According to a mean-field microkinetic model on rev-vdW-DF2 (worse than guessing on published processes), thermal ALD of Ni onto the Ni(111) surface, NiCp(NO) pulse then H₂ pulse (doses: 10 Pa for 2 s then 100 Pa for 10 s, with 5 s purges) (remark: this model missed its lab check; may miss an oxide, with no Hubbard U; the model has no sink for the precursor's carbon, so any that stays limits growth; the precursor may go on decomposing, so the real window may end far lower; the film may be impure) has a lowest temperature of the ALD window (scanned from 50 to 400 °C) of 275 °C.